Calculated properties

[PET-MAD-S 1.6 (machine-learned potential)] ZnSr2NAs (space group P2_1/m): volume = 22.6 A^3/atom